Calculated properties

[r2SCAN ΔSCF on r2SCAN+rVV10 geometries] bare Rh(111), surface Rh atom (bonded to 9 Rh, and to S of the adsorbate; 0.1 Å above the adsorbate-free surface's top heavy atom) beside intact adsorbed SOCl2, coverage 1.01 per nm² (remark: at best metastable, as a reacted form is lower): Rh 3d5/2 core-electron binding energy (CEBE) from EF on a scale anchored to one measured line = 307.33 eV, ΔBE(Rh 3d5/2) vs. the substrate peak = 0.11 eV, initial-state contribution to the Rh 3d5/2 core-level shift relative to the substrate peak = -0.12 eV, final-state term of ΔEB(Rh 3d5/2) relative to the substrate peak = 0.23 eV